Simulation summary

1. ZrCd2Sb (space group I-4m2): HSEsol computed bandgap 0.00 eV